Calculated properties

According to HSE06 hybrid DFT, trigonal Eu2O2Se (space group P-3m1) (on the lattice of Eu2O2S) has a largest local spin magnetic moment μ_spin of 5.911 μ_B.
According to HSE06 hybrid DFT, Mn3STe2 (space group Imm2) (on the lattice of Zn3STe2) has a largest local spin magnetic moment μ_spin of 4.501 μ_B.
At the DFT (PBE) level, orthorhombic Zn8Fe4Lu (space group Fmm2) shows a largest local spin magnetic moment μ_spin of 2.070 μ_B.
At the HSE06 hybrid DFT level, CeGaO3 (space group R-3c) shows a largest local spin magnetic moment μ_spin of 0.978 μ_B.